Calculated properties

r2SCAN+rVV10 run on Si(100)-(2×1) with two H atoms per dimer, one at each end, surface Si atom (bonded to 3 Si, and to Sb of the adsorbate; level with the adsorbate-free surface's top heavy atom) beside the adsorbed product of the step Si-H* + Sb(OEt)3 → Si-Sb(OEt)2* + EtOH, coverage 0.85 per nm² (remark: the product may have lower forms) finished: lower end of the Si–Si bond-length range = 2.35 Å, longest Si-Si bond distance = 2.41 Å, length of the Si-Sb bond to the adsorbed species = 2.62 Å